Computed values

crystal, symmetry, case, theory, remark, result
Sr2IrN2, "I4/mmm, #139", "neutral Ir monovacancy, 25-atom cell, μi = μi(pure element)", PET-OMAD-S (machine-learned potential), doubtful: the cell isn't fully relaxed, defect formation energy 1.50 eV
VWCr2(110), "Fm-3m, #225", film thickness 8.3 Å, GGA-PBEsol, -, "near-Fermi-level density of states (DOS, window half-width ≈ 0.2 eV) 0.910 states/eV per atom"